* CH2CHOH adsorbed on Ru(0001): detailed balance with unit sticking on rev-vdW-DF2 (remark: this method missed its lab check on binding energies) base-10 logarithm of the desorption rate constant in s⁻¹ at 200 °C 1.7, base-10 logarithm of the desorption rate constant in s⁻¹ at 300 °C 4.5, base-10 logarithm of the desorption rate constant in s⁻¹ at 400 °C 6.5
* AlH2(CH2CHCH2) adsorbed on RhAl(110) exposing both Al and Rh atoms: detailed balance with unit sticking on rev-vdW-DF2 (remark: this method missed its lab check on binding energies) base-10 logarithm of the desorption rate constant in s⁻¹ at 200 °C -17.2, base-10 logarithm of the desorption rate constant in s⁻¹ at 300 °C -11.4, base-10 logarithm of the desorption rate constant in s⁻¹ at 400 °C -7.3
* AlH3(N(CH3)3) on the Al/Ni-terminated NiAl(110) surface: detailed balance with unit sticking on r2SCAN+rVV10//rev-vdW-DF2 (remark: the same calculation in rev-vdW-DF2 missed its lab check on binding energies) base-10 logarithm of the desorption rate constant in s⁻¹ at 200 °C -7.1, base-10 logarithm of the desorption rate constant in s⁻¹ at 300 °C -2.9, base-10 logarithm of the desorption rate constant in s⁻¹ at 400 °C 0.0
* TaBr5 adsorbate on Al3Ta(110), Al-terminated: detailed balance with unit sticking on RPBE//rev-vdW-DF2 (remark: the same calculation in rev-vdW-DF2 missed its lab check on binding energies) base-10 logarithm of the desorption rate constant in s⁻¹ at 200 °C 8.4, base-10 logarithm of the desorption rate constant in s⁻¹ at 300 °C 9.9, base-10 logarithm of the desorption rate constant in s⁻¹ at 400 °C 11.0
* CH3NCH2 adsorbed on Al/Co-terminated CoAl(110): detailed balance with unit sticking on r2SCAN+rVV10//rev-vdW-DF2 (remark: the same calculation in rev-vdW-DF2 missed its lab check on binding energies; the slab's lower magnetic state isn't used) base-10 logarithm of the desorption rate constant in s⁻¹ at 200 °C -6.7, base-10 logarithm of the desorption rate constant in s⁻¹ at 300 °C -2.4, base-10 logarithm of the desorption rate constant in s⁻¹ at 400 °C 0.6
* Al(CH3CH(CH2)CH3)Cl2 adsorbed on Al-terminated Al3Ti(110): detailed balance with unit sticking on r2SCAN+rVV10//rev-vdW-DF2 (remark: the same calculation in rev-vdW-DF2 missed its lab check on binding energies) base-10 logarithm of the desorption rate constant in s⁻¹ at 200 °C -2.6, base-10 logarithm of the desorption rate constant in s⁻¹ at 300 °C 0.9, base-10 logarithm of the desorption rate constant in s⁻¹ at 400 °C 3.4
* CH2NH adsorbed on Si-terminated C54-TiSi2(111): detailed balance with unit sticking on optB88-vdW//rev-vdW-DF2 (remark: the same calculation in rev-vdW-DF2 missed its lab check on binding energies) base-10 logarithm of the desorption rate constant in s⁻¹ at 200 °C 0.3, base-10 logarithm of the desorption rate constant in s⁻¹ at 300 °C 3.4, base-10 logarithm of the desorption rate constant in s⁻¹ at 400 °C 5.5
* SiF3I adsorbed on Si-terminated CoSi2(111): detailed balance with unit sticking on rev-vdW-DF2 (remark: this method missed its lab check on binding energies) base-10 logarithm of the desorption rate constant in s⁻¹ at 200 °C 13.3, base-10 logarithm of the desorption rate constant in s⁻¹ at 300 °C 13.7, base-10 logarithm of the desorption rate constant in s⁻¹ at 400 °C 14.0
* adsorbed SiH2Cl2 on Sc–Si-terminated ScSi(010) (lattice constants ordered c < a < b): detailed balance with unit sticking on r2SCAN+rVV10//rev-vdW-DF2 (remark: the same calculation in rev-vdW-DF2 missed its lab check on binding energies; some starts fell apart, so it may be short-lived) base-10 logarithm of the desorption rate constant in s⁻¹ at 200 °C -8.9, base-10 logarithm of the desorption rate constant in s⁻¹ at 300 °C -4.7, base-10 logarithm of the desorption rate constant in s⁻¹ at 400 °C -1.7
* AlHF2 adsorbed on IrAl(110) exposing both Al and Ir atoms: detailed balance with unit sticking on RPBE//rev-vdW-DF2 (remark: the same calculation in rev-vdW-DF2 missed its lab check on binding energies; a bond is so stretched that an adsorbate may be little more than its pieces) base-10 logarithm of the desorption rate constant in s⁻¹ at 200 °C -8.5, base-10 logarithm of the desorption rate constant in s⁻¹ at 300 °C -4.1, base-10 logarithm of the desorption rate constant in s⁻¹ at 400 °C -1.0
* Mo(CH2CHCH2)Cp(CO)2 adsorbed on Mo(321): detailed balance with unit sticking on optB88-vdW//rev-vdW-DF2 (remark: the same calculation in rev-vdW-DF2 missed its lab check on binding energies; some starts fell apart, so it may be short-lived) base-10 logarithm of the desorption rate constant in s⁻¹ at 200 °C -36.7, base-10 logarithm of the desorption rate constant in s⁻¹ at 300 °C -26.6, base-10 logarithm of the desorption rate constant in s⁻¹ at 400 °C -19.6
* MoOCl3/t-MoSi2(112) (Si-terminated): detailed balance with unit sticking on rev-vdW-DF2 (remark: this method missed its lab check on binding energies; some starts fell apart, so it may be short-lived) base-10 logarithm of the desorption rate constant in s⁻¹ at 200 °C -13.4, base-10 logarithm of the desorption rate constant in s⁻¹ at 300 °C -7.7, base-10 logarithm of the desorption rate constant in s⁻¹ at 400 °C -3.8
* SiClF3 adsorbed on Si-terminated Mo5Si3(110): detailed balance with unit sticking on optB88-vdW//rev-vdW-DF2 (remark: the same calculation in rev-vdW-DF2 missed its lab check on binding energies) base-10 logarithm of the desorption rate constant in s⁻¹ at 200 °C 12.4, base-10 logarithm of the desorption rate constant in s⁻¹ at 300 °C 12.8, base-10 logarithm of the desorption rate constant in s⁻¹ at 400 °C 13.1
* TiI4/TiSi(210) adsorption system (Si-terminated surface, crystal axes chosen so that b < c < a): detailed balance with unit sticking on r2SCAN+rVV10//rev-vdW-DF2 (remark: the same calculation in rev-vdW-DF2 missed its lab check on binding energies) base-10 logarithm of the desorption rate constant in s⁻¹ at 200 °C -14.3, base-10 logarithm of the desorption rate constant in s⁻¹ at 300 °C -8.8, base-10 logarithm of the desorption rate constant in s⁻¹ at 400 °C -5.0
* atomic I adsorbed on Ni(111): detailed balance with unit sticking on RPBE//rev-vdW-DF2 (remark: the same calculation in rev-vdW-DF2 missed its lab check on binding energies) base-10 logarithm of the desorption rate constant in s⁻¹ at 200 °C -12.0, base-10 logarithm of the desorption rate constant in s⁻¹ at 300 °C -7.5, base-10 logarithm of the desorption rate constant in s⁻¹ at 400 °C -4.3
* PH3 bound to the (001) face of β-Mo2N terminated by both molybdenum and nitrogen: detailed balance with unit sticking on rev-vdW-DF2 (remark: this method missed its lab check on binding energies) base-10 logarithm of the desorption rate constant in s⁻¹ at 200 °C 2.7, base-10 logarithm of the desorption rate constant in s⁻¹ at 300 °C 4.8, base-10 logarithm of the desorption rate constant in s⁻¹ at 400 °C 6.3
* SiBr2 adsorbate on NbSi2(10-12), Si-terminated: detailed balance with unit sticking on rev-vdW-DF2 (remark: this method missed its lab check on binding energies) base-10 logarithm of the desorption rate constant in s⁻¹ at 200 °C -4.5, base-10 logarithm of the desorption rate constant in s⁻¹ at 300 °C -0.8, base-10 logarithm of the desorption rate constant in s⁻¹ at 400 °C 1.8
* TiF3 adsorbed on N/Ti-terminated TiN(100): detailed balance with unit sticking on rev-vdW-DF2 (remark: this method missed its lab check on binding energies) base-10 logarithm of the desorption rate constant in s⁻¹ at 200 °C -9.7, base-10 logarithm of the desorption rate constant in s⁻¹ at 300 °C -4.9, base-10 logarithm of the desorption rate constant in s⁻¹ at 400 °C -1.6
* N2 adsorbed on Rh(211): detailed balance with unit sticking on optB88-vdW//rev-vdW-DF2 (remark: the same calculation in rev-vdW-DF2 missed its lab check on binding energies) base-10 logarithm of the desorption rate constant in s⁻¹ at 200 °C 6.9, base-10 logarithm of the desorption rate constant in s⁻¹ at 300 °C 8.2, base-10 logarithm of the desorption rate constant in s⁻¹ at 400 °C 9.2
* SiCl4 adsorbed on Si/Ti-terminated Ti5Si3(0001): detailed balance with unit sticking on optB88-vdW//rev-vdW-DF2 (remark: the same calculation in rev-vdW-DF2 missed its lab check on binding energies; the program warned about an electronic state; some starts fell apart, so it may be short-lived) base-10 logarithm of the desorption rate constant in s⁻¹ at 200 °C -8.2, base-10 logarithm of the desorption rate constant in s⁻¹ at 300 °C -4.1, base-10 logarithm of the desorption rate constant in s⁻¹ at 400 °C -1.2
* cyclo-C(CH3)CH2CH2CH2CH_ads at the Ir(111) surface: detailed balance with unit sticking on rev-vdW-DF2 (remark: this method missed its lab check on binding energies) base-10 logarithm of the desorption rate constant in s⁻¹ at 200 °C 3.5, base-10 logarithm of the desorption rate constant in s⁻¹ at 300 °C 6.2, base-10 logarithm of the desorption rate constant in s⁻¹ at 400 °C 8.0
* SiBr3Cl adsorbate on TaSi2(10-12), Si-terminated: detailed balance with unit sticking on optB88-vdW//rev-vdW-DF2 (remark: the same calculation in rev-vdW-DF2 missed its lab check on binding energies) base-10 logarithm of the desorption rate constant in s⁻¹ at 200 °C 10.9, base-10 logarithm of the desorption rate constant in s⁻¹ at 300 °C 11.9, base-10 logarithm of the desorption rate constant in s⁻¹ at 400 °C 12.5
* HCl adsorbed on Si-terminated Mo3Si(110): detailed balance with unit sticking on r2SCAN+rVV10//rev-vdW-DF2 (remark: the same calculation in rev-vdW-DF2 missed its lab check on binding energies) base-10 logarithm of the desorption rate constant in s⁻¹ at 200 °C 11.2, base-10 logarithm of the desorption rate constant in s⁻¹ at 300 °C 11.7, base-10 logarithm of the desorption rate constant in s⁻¹ at 400 °C 12.0
* CpH* on Al3Sc(111) (Al/Sc termination): detailed balance with unit sticking on r2SCAN+rVV10//rev-vdW-DF2 (remark: the same calculation in rev-vdW-DF2 missed its lab check on binding energies) base-10 logarithm of the desorption rate constant in s⁻¹ at 200 °C 4.3, base-10 logarithm of the desorption rate constant in s⁻¹ at 300 °C 6.6, base-10 logarithm of the desorption rate constant in s⁻¹ at 400 °C 8.2
* P(CH3)3 on Cu(111): detailed balance with unit sticking on r2SCAN+rVV10//rev-vdW-DF2 (remark: the same calculation in rev-vdW-DF2 missed its lab check on binding energies) base-10 logarithm of the desorption rate constant in s⁻¹ at 200 °C -1.5, base-10 logarithm of the desorption rate constant in s⁻¹ at 300 °C 1.5, base-10 logarithm of the desorption rate constant in s⁻¹ at 400 °C 3.7
* atomic Cl adsorbed on Ni/Si-terminated NiSi(010) (axes b < a < c): detailed balance with unit sticking on RPBE//rev-vdW-DF2 (remark: the same calculation in rev-vdW-DF2 missed its lab check on binding energies) base-10 logarithm of the desorption rate constant in s⁻¹ at 200 °C -19.3, base-10 logarithm of the desorption rate constant in s⁻¹ at 300 °C -13.5, base-10 logarithm of the desorption rate constant in s⁻¹ at 400 °C -9.4
* C2H2 adsorbed on Si-terminated HfSi(210) (axes b < c < a): detailed balance with unit sticking on optB88-vdW//rev-vdW-DF2 (remark: the same calculation in rev-vdW-DF2 missed its lab check on binding energies) base-10 logarithm of the desorption rate constant in s⁻¹ at 200 °C -6.7, base-10 logarithm of the desorption rate constant in s⁻¹ at 300 °C -2.5, base-10 logarithm of the desorption rate constant in s⁻¹ at 400 °C 0.4
* CH3CHNC(CH3)NC(CH2)CH3 adsorbed on Ni-terminated δ-Ni2Si(100) (axes b < a < c): detailed balance with unit sticking on r2SCAN+rVV10//rev-vdW-DF2 (remark: the same calculation in rev-vdW-DF2 missed its lab check on binding energies) base-10 logarithm of the desorption rate constant in s⁻¹ at 200 °C -15.8, base-10 logarithm of the desorption rate constant in s⁻¹ at 300 °C -9.3, base-10 logarithm of the desorption rate constant in s⁻¹ at 400 °C -4.9
* Al(CH3CH(CH2)CH3)2(acac) adsorbed on Al-terminated θ-CuAl2(001), acac: acetylacetonate: detailed balance with unit sticking on r2SCAN+rVV10//rev-vdW-DF2 (remark: the same calculation in rev-vdW-DF2 missed its lab check on binding energies) base-10 logarithm of the desorption rate constant in s⁻¹ at 200 °C -0.3, base-10 logarithm of the desorption rate constant in s⁻¹ at 300 °C 3.4, base-10 logarithm of the desorption rate constant in s⁻¹ at 400 °C 6.0
* HCl* on mixed Ru/Si-terminated RuSi(110) (CsCl structure): detailed balance with unit sticking on optB88-vdW//rev-vdW-DF2 (remark: the same calculation in rev-vdW-DF2 missed its lab check on binding energies) base-10 logarithm of the desorption rate constant in s⁻¹ at 200 °C 11.9, base-10 logarithm of the desorption rate constant in s⁻¹ at 300 °C 12.2, base-10 logarithm of the desorption rate constant in s⁻¹ at 400 °C 12.4
* SiH3N(C(CH3)(NCH3))(CH3) adsorbed on Si-terminated NiSi2(111): detailed balance with unit sticking on r2SCAN+rVV10//rev-vdW-DF2 (remark: the same calculation in rev-vdW-DF2 missed its lab check on binding energies) base-10 logarithm of the desorption rate constant in s⁻¹ at 200 °C 6.9, base-10 logarithm of the desorption rate constant in s⁻¹ at 300 °C 9.0, base-10 logarithm of the desorption rate constant in s⁻¹ at 400 °C 10.4
* CH3CH(CH3)CH3 adsorbed on N-terminated ε-TaN(10-11): detailed balance with unit sticking on rev-vdW-DF2 (remark: this method missed its lab check on binding energies) base-10 logarithm of the desorption rate constant in s⁻¹ at 200 °C 9.2, base-10 logarithm of the desorption rate constant in s⁻¹ at 300 °C 10.3, base-10 logarithm of the desorption rate constant in s⁻¹ at 400 °C 11.1